First-principles data

scalar-relativistic MP2 predicts that an isolated pair of neutral Tc and Lu atoms (lowest electronic state found, relative to the separate atoms) (remark: not checked against measurements) has an interaction potential at an internuclear distance of 0.4 Å of 6986.7 eV, an interaction potential at an internuclear distance of 0.45 Å of 4890.4 eV, an interaction potential at an internuclear distance of 0.5 Å of 3428.9 eV, an interaction potential at an internuclear distance of 0.6 Å of 1785.6 eV, an interaction potential at an internuclear distance of 0.7 Å of 1004.7 eV and an interaction potential at an internuclear distance of 0.8 Å of 583.1 eV. ωB97M-V//ωB97X-D3(BJ) gives CHFCl⁺ formation from gas-phase CHFClI (e⁻ + CHFClI → CHFCl⁺ + I + 2e⁻) a reaction threshold energy from thermochemistry at 0 K of 10.34 eV. LC-ωPBE-D3(BJ)/SMD//B3LYP-D4 gives the aqueous cleavage of the Ge-Ge bond of GeH2(GeH3)-GeH3 (a cluster model of germanium) by OH⁻ with N(CH3)4⁺ (3 further explicit waters, etchant at 1 mol/L, its parts already together, direct path with no adduct) (remark: this method missed its lab check) a G(reactant complex) − G(separated reactants) at 25 °C of 18.2 kJ mol⁻¹, a Gibbs free energy of the intermediate (bond cleaved, new group on the central atom) relative to the separated reactants at 25 °C of 91.4 kJ mol⁻¹, a relative Gibbs energy of TS2 (hydrogen transfer, 25 °C, separated reactants as zero) of 107.2 kJ mol⁻¹ and a Gibbs free energy of the product complex relative to the separated reactants at 25 °C of 31.3 kJ mol⁻¹. r2SCAN-D4//PBE0-D3(BJ) gives the gas-phase reaction Al(CH2CHCH2)I2 → AlI + CH2CHCH2I (remark: the same calculation in ωB97M-V missed its lab check on main-group barriers; the saddle lies below the separated products; a bond opens before this saddle, over an unknown barrier) a ΔH‡(298 K), single step of 231.0 kJ mol⁻¹. RPBE ΔSCF on r2SCAN+rVV10 geometries gives a surface Co atom (bonded to 7 Si, and to Si of the adsorbate; 0.6 Å below the adsorbate-free surface's top heavy atom) beside intact adsorbed SiH2 on bare CoSi$_2$(111) slab whose topmost trilayer is Si–Co–Si (adsorbed at an areal density of 0.91/nm²) (remark: its lab check passed, but had no case like this) a XPS chemical shift of Co 2p3/2 from the substrate component of -0.11 eV. r2SCAN+rVV10 gives a free-standing (101) film of 8 cation layers cut from polar orthorhombic (Pca21) Hf0.5Zr0.5O2 (polar axis c, Hf and Zr in alternate planes, with 3 H2O taken up on each face and 1 × (H⁺ taken off on the positive face and H⁺ added on the negative face) per 37 Å² cell) (remark: not checked against measurements; some molecules are loosely bound and turn easily; sensitive to the arrangement of H; the k-mesh can miss a band edge) an electron affinity E$_{vac}$ − E$_C$ (bulk E$_C$, surface with positive bound polarization charge) of 1.02 eV and an EA (bulk band edge, negative polar face) of 1.43 eV. r2SCAN+rVV10//rev-vdW-DF2 gives Al(CH$_3$CH(CH$_2$)CH$_3$)(CH$_3$)* decomposition to Al(CH$_3$CH(CH$_2$)CH$_3$)* and CH$_3$* on aluminum-terminated Al$_3$Ti(110) (remark: the same calculation in rev-vdW-DF2 missed its lab check; no saddle, as the path falls straight to the products; the top lies below the separated reactants or products) an energy of the highest point on the proposed path relative to the adsorbed reactant of 0.02 eV. TASK predicts that a regular Si-Si bond near the interface of SiO2 on Si(001) under 1.5% biaxial compression (1.6 Å inside Si, measured from interface 1, 1 O + 3 Si bonded) (remark: one site in one model; shallow levels aren't counted) has a charge state stable for all Fermi levels in the Si band gap of 0.00 e. RPBE//rev-vdW-DF2 gives the carbon-depositing step CH$_2$C* → CH$_2$* + C* on silicon-terminated Mo$_5$Si$_3$(110) (remark: the barrier may be too low, as DFT didn't follow the whole path) an activation energy (E$_a$) relative to the adsorbed reactant state of 1.79 eV. ωB97M-V/C-PCM//B3LYP-D4 gives Si(CH$_3$)$_2$(OH)–OSi(OH)$_3$ + HF·H$_3$O⁺ (aqueous Si–O cleavage, low-k OSG cluster model) (associative mechanism, not the lowest pathway located, 3 additional explicit waters, preformed etchant complex at 1 mol/L) (remark: this method missed its lab check) an overall free-energy barrier ΔG‡ (25 °C, largest climb from the reactants or any earlier minimum) of 89.8 kJ mol⁻¹. LAK on r2SCAN geometries predicts that an O atom (bonded to 2 In and 1 Zn at 1.91 to 2.19 Å) in low-density non-crystalline InGaZnO$_4$ (mass density 5.53 g/cm³) (defect-free quenched configuration #6) (remark: such values missed their lab check; a learned potential made the glass; the sign means little, as η is near 1) has a ¹⁷O quadrupolar coupling constant C_Q of 1.96 MHz. LC-ωPBE-D3(BJ)/SMD//B3LYP-D4 gives HF attack on a GeH$_2$(OH)-SGeH$_3$ cluster representing GeS$_2$ with Ge–S bond rupture in aqueous medium (1 M etchant, 3 more waters treated explicitly, associative channel) (remark: this method missed its lab check; the change with temperature is unreliable) a per-bond log10 TST rate (rate in s⁻¹) for 1 M etchant at T = 80 °C of 0.9. HSE06 ΔSCF gives an O atom (bonded to 2 Al at 1.74 to 1.77 Å with an angle of 112°; 4.7 Å into the amorphous Al2O3 from the interface) in a stack of a-ZrO$_2$ on a-Al$_2$O$_3$ (remark: atoms' shifts narrowly missed their lab check; one small model of the interface; includes this model's interface dipole) an O 1s core-electron binding energy shift (ΔCEBE), with the a-ZrO$_2$ interior average set to zero of 0.30 eV. r²SCAN gives an O atom (of a hydroxyl; neighbours Zn at 2.00 Å (which has 4 O), In at 2.10 Å (5 O), Zn at 2.47 Å (4 O); H at 0.978 Å; 0.98 Å from the defect) at interstitial H (charge -1; as a hydroxyl; nearest metals In at 2.4 Å, In at 2.5 Å, Ga at 2.6 Å, Zn at 2.7 Å and Zn at 2.8 Å) in a-InGaZnO (In:Ga:Zn = 3:1:2) (remark: not checked against measurements; a learned potential made the glass; metals trap two of the electrons, and in HSE06 such forms are almost never as stable as charge +1; without the cell's charged background, about 0.2 eV higher per unit of positive charge; with the core hole its sign may differ) an O 1s binding energy shift in the initial-state approximation, relative to the O mean in the pristine film of 0.34 eV and an O 1s binding energy shift in the initial-state approximation, relative to the same atom without the defect of 0.52 eV. RPBE//rev-vdW-DF2 gives CoCp(CO)2 adsorbed on Co/Si-terminated CoSi(100) precovered with 20.5 Co per nm² (slab cell with a surface area of 1.56 nm²) (remark: the same calculation in rev-vdW-DF2 missed its lab check on clean surfaces; may include the slab's own magnetism; a pose with a barely broken bond is lower; an adsorbed state may be short-lived; it may split as it lands) a surface binding energy of the adsorbate, E$_b$ (negative if bound) of -0.75 eV. PBE0-D3(BJ)//ωB97X-D3(BJ) predicts that the formation of the SiFCl$_2$⁺/Br⁻ ion pair in electron collisions with free SiFCl$_2$Br molecules (remark: not checked against measurements) has a reaction threshold energy from thermochemistry at 0 K of 8.95 eV.